| compound | system | functional | remark | thermochemical threshold E_th(0 K) [eV] |
|---|---|---|---|---|
| gas-phase ion-pair formation e⁻ + NEtMe2 → NMe2⁺ (rearranged) + C2H5⁻ + e⁻ | parent molecule: ethyldimethylamine | B2GP-PLYP-D3(BJ)//ωB97X-D3(BJ) | not checked against measurements | 9.25 |
| the gas-phase dissociative ionization e⁻ + Si(GeH3)(NMe2)3 → Si(NMe2)3 + GeH3⁺ + 2 e⁻ | - | ωB97M-V//ωB97X-D3(BJ) | not checked against measurements | 11.15 |
| gas-phase ion-pair formation e⁻ + TeH(hmds) → TeH⁻ + hmds⁺ (rearranged) + e⁻ | hmds: bis(trimethylsilyl)amido | r²SCAN-D4//ωB97X-D3(BJ) | not checked against measurements | 5.84 |
| electron attachment to an isolated La(OAc)3 molecule with dissociation into neutral La(OAc)2 and the OAc⁻ anion | - | r²SCAN-D4//ωB97X-D3(BJ) | not checked against measurements | 2.67 |
| gas-phase dissociative electron attachment e⁻ + Co(CO)2(NO)(PMe3) → Co(CO)(NO)(PMe3)⁻ + CO | - | B2GP-PLYP-D3(BJ)//ωB97X-D3(BJ) | not checked against measurements | 1.03 |
| gas-phase dissociative ionization e⁻ + Y(vinyl)3 → Y(vinyl)2 + C2H3⁺ + 2 e⁻ | - | CCSD(T)//ωB97X-D3(BJ) | not checked against measurements | 12.17 |
| the gas-phase dissociative electron attachment e⁻ + Ti(CH2Ph)Cl3 → TiCl3⁻ + CH2Ph | - | B2GP-PLYP-D3(BJ)//ωB97X-D3(BJ) | not checked against measurements; spin-contaminated | 0.21 |
| gas-phase ion-pair formation e⁻ + Fe(C6H6)(C4H6) → Fe(C6H6)⁻ + 1,3-C4H6⁺ + e⁻ | ligand: butadiene | ωB97M-V//ωB97X-D3(BJ) | not checked against measurements; the double hybrid and the other functionals disagree; a ground state's spin is unsure; spin-contaminated | 10.63 |
| formation of the C6H6⁺ fragment ion via e⁻ + Cr(C6H6) → Cr + C6H6⁺ + 2e⁻ in the gas phase | - | ωB97M-V//ωB97X-D3(BJ) | not checked against measurements; unsure, as CCSD(T) disagrees | 9.14 |
| PF3⁻ formation from gaseous W(PF3)4 by electron-induced ion-pair dissociation, leaving W(PF3)3⁺ | - | B2GP-PLYP-D3(BJ)//ωB97X-D3(BJ) | not checked against measurements | 10.60 |
| gas-phase electron-impact dissociative ionization e + Cr(CO)5(N2) → Cr(CO)4(N2)⁺ + CO + 2e | - | r²SCAN-D4//ωB97X-D3(BJ) | the double hybrid and the other functionals disagree; a ground state's spin is unsure | 10.03 |
| gas-phase DEA channel Cr(CO)5(OH2) + e⁻ → Cr(CO)4(OH2)⁻ + CO | - | B2GP-PLYP-D3(BJ)//ωB97X-D3(BJ) | not checked against measurements | 0.22 |